[LAK on r²SCAN geometries] amorphous InGaZnO4 of low density (5.24 g/cm³), In atom (bonded to 4 O at 2.04 to 2.28 Å), defect-free, quenched sample 2 (remark: such values missed their lab check, which had only other elements; a learned potential made the glass): quadrupole coupling C_Q of ¹¹⁵In = -419 MHz
[HSE06 on r²SCAN geometries] amorphous In-Ga-Zn oxide (In:Ga:Zn = 4:2:3), In atom (with a share of the trapped electrons; neighbours O at 2.10, 2.13 and 2.23 Å; nearest metal Zn at 2.61 Å; 4.19 Å from the defect) at an O vacancy holding one H (charge -1; as H on metal; the missing O was bonded to 3 In and 1 Zn; nearest metals In at 2.2 Å, In at 2.2 Å, Zn at 2.3 Å, In at 2.3 Å and Ga at 3.2 Å) (remark: such values missed their lab check, which had only other elements; a learned potential made the glass; it may ionize in a larger cell; metals trap two of the electrons, and in HSE06 such forms are almost never as stable as charge +1): quadrupole coupling C_Q of ¹¹⁵In = -266 MHz, field-gradient asymmetry η = 0.76
[HSE06 on r²SCAN geometries] a-In-Ga-O (cation ratio In:Ga = 1:1), In atom (bonded to 5 O at 2.08 to 2.17 Å), pristine structure from quench run 4 (remark: such values missed their lab check, which had only other elements; a learned potential made the glass): quadrupole coupling C_Q of ¹¹⁵In = 249 MHz
[DFT (r2SCAN)] a-In-Zn-O (cation ratio In:Zn = 2:1), In atom (bonded to 5 O; to 6 O without the defect; 2.91 Å from the defect) at interstitial H (charge +1; as a hydroxyl; nearest metals Zn at 2.4 Å, In at 2.7 Å, In at 2.7 Å, Zn at 2.8 Å and In at 2.9 Å) (remark: such values missed their lab check, which had only other elements; a learned potential made the glass; includes a lasting rearrangement of the glass): quadrupole coupling C_Q of ¹¹⁵In = 278 MHz, field-gradient asymmetry η = 0.55
[DFT (r2SCAN)] amorphous form of In₂O₃, In atom (bonded to 5 O; 3.94 Å from the defect) at interstitial H (charge -1; as a hydroxyl; nearest metals In at 2.6 Å, In at 2.7 Å, In at 2.7 Å, In at 3.2 Å and In at 3.2 Å) (remark: such values missed their lab check, which had only other elements; a learned potential made the glass; it may ionize in a larger cell; metals trap two of the electrons, and in HSE06 such forms are almost never as stable as charge +1; includes a lasting rearrangement of the glass): quadrupole coupling C_Q of ¹¹⁵In = 283 MHz, field-gradient asymmetry η = 0.58
[DFT (r2SCAN)] amorphous In-Ga-Zn oxide (In:Ga:Zn = 10:1:1), In atom (bonded to 5 O; to 6 O without the defect; 2.29 Å from the defect) at an O vacancy (charge 0; the missing O was bonded to 3 In; nearest metals In at 1.8 Å, In at 2.3 Å, In at 2.3 Å, In at 3.1 Å and In at 3.6 Å) (remark: such values missed their lab check, which had only other elements; a learned potential made the glass; it may ionize in a larger cell): quadrupole coupling C_Q of ¹¹⁵In = 346 MHz, field-gradient asymmetry η = 0.28
[HSE06 on r²SCAN geometries] a-InGaZnO (In:Ga:Zn = 3:1:1), In atom (bonded to 6 O; 2.65 Å from the defect) at interstitial H (charge +1; as a hydroxyl; nearest metals Zn at 2.5 Å, In at 2.7 Å, Zn at 2.7 Å, In at 2.8 Å and Zn at 2.8 Å) (remark: such values missed their lab check, which had only other elements; a learned potential made the glass): quadrupole coupling C_Q of ¹¹⁵In = 149 MHz
[r²SCAN with semicore states] a-InGaZnO (In:Ga:Zn = 2:1:1), In atom (bonded to 5 O at 2.11 to 2.22 Å), pristine structure from quench run 1 (remark: such values missed their lab check, which had only other elements; a learned potential made the glass): quadrupole coupling C_Q of ¹¹⁵In = 281 MHz
[HSE06 on r²SCAN geometries] a-InGaZnO (In:Ga:Zn = 4:1:1), In atom (bonded to 5 O; to 6 O without the defect; 2.43 Å from the defect) at an O vacancy holding one H (charge +1; as H on metal; the missing O was bonded to 3 In and 1 Zn; nearest metals In at 2.0 Å, In at 2.2 Å, Zn at 2.3 Å, In at 2.4 Å and Zn at 3.2 Å) (remark: such values missed their lab check, which had only other elements; a learned potential made the glass; the sign means little, as η is near 1): quadrupole coupling C_Q of ¹¹⁵In = -92 MHz